First-principles data

1. In2AlGaP3As (Cm): DFT-r2SCAN highest phonon frequency at q = 0 for the cell used in the calculation 423.2 cm^-1, alloy formation enthalpy from the Cm parent compounds In₂Ga₂P₃As and In₂Al₂P₃As 2.496 meV atom⁻¹
2. orthorhombic SnSi₄Ge₂C₃ (Imm2, orthorhombic): GFN1-xTB (tight binding) highest phonon frequency at q = 0 for the cell used in the calculation 770.5 cm^-1, alloy formation enthalpy from the Imm2 parent compounds SnSi₄Ge₅ and SnSi₄C₅ 156.0 meV atom⁻¹
3. calcite-type AlBO₃ (R3̄c, rhombohedral): DFT-PBEsol highest phonon frequency at q = 0 for the cell used in the calculation 1251 cm^-1
4. zinc-blende ZnS (F-43m): DFT-PBEsol highest phonon frequency at q = 0 for the cell used in the calculation 342.1 cm^-1
5. orthorhombic SiGe₃ (Imm2, orthorhombic): Tersoff (force field) highest phonon frequency at q = 0 for the cell used in the calculation 428.9 cm^-1, mixing energy relative to Ge and Si in the P63/mmc structure 5.359 meV atom⁻¹
6. rhombohedral MgIn₃ (R3̄m, rhombohedral): PET-OMAD-S (machine-learned potential) highest phonon frequency at q = 0 for the cell used in the calculation 162.7 cm^-1
7. orthorhombic Na₂Bi₂SO₃ (Imm2, orthorhombic): MACE-MPA-0 (machine-learned potential) highest phonon frequency at q = 0 for the cell used in the calculation 386.3 cm^-1
8. hexagonal BaSrH₃NO₆ (P6̄, hexagonal): DFT-PBEsol highest phonon frequency at q = 0 for the cell used in the calculation 3673 cm^-1